Task: estimate the r2SCAN+rVV10 result for LuSc5Au6Sb8 (space group P1).
Answer: magnetic moment 0.00 μB per atom

Q: What does DFT-r2SCAN give for C (space group Fd-3m)?
A: The magnetic moment is 0.00 μB per atom.

Q: What does DFT-r2SCAN give for ReI3 (space group No. 166)?
A: The magnetic moment is 0.00 μB per atom.

Q: What does DFT-r2SCAN give for Na2SeS4 (space group No. 62)?
A: The magnetic moment is 0.00 μB per atom.